First-principles data

DFT (PBEsol) gives the (100) face of SrMg₂Zn₂ (No. 139) (6.6 Å slab) a work function φ of 3.25 eV.

HSE06 hybrid DFT predicts that the (010) face of CaCu₂GaGe (No. 44) (12.2 Å slab) has a work function φ of 3.66 eV.

DFT (PBEsol) predicts that the (100) surface of Tc2P3 (C2/m) (20.4 Å film) has a work function φ of 5.11 eV.

r2SCAN meta-GGA gives a (110) film of TiMnIrZn (about 8 Å thick, with Hf for the outermost Ti) a work function φ of 4.50 eV.

r2SCAN meta-GGA gives the (100) surface of Na2PtS2 (Immm) (10.6 Å film) (remark: doubtful) a work function φ of 4.30 eV.

AM05 gives the (11-20) face of Ba₅Sr₂Au₂ (No. 164) (6.7 Å slab) a work function φ of 0.97 eV.

DFT (PBEsol) predicts that the (110) face of V₅Sb₄ (No. 87) (13.8 Å slab) has a work function φ of 4.35 eV.

HSE12s predicts that the (0001) face of IrCo₂Al₄ (No. 166) (19.4 Å slab) has a work function φ of 4.54 eV.

N12 gives the (10-11) face of Ta₇Cr₆ (No. 166) (12.6 Å slab) a work function φ of 3.82 eV.

BLYP predicts that the (10-10) face of Mg₃RhCu₂In₃ (No. 189) (19.7 Å slab) has a work function φ of 3.45 eV.

N12 gives the (100) face of LaPdAuGe₂ (No. 129) (6.6 Å slab) a work function φ of 3.70 eV.

DFT (PBEsol) predicts that a (010) film of CrPt₅ (ca. 12 Å thick, outermost platinum exchanged for iridium) has a work function φ of 5.50 eV.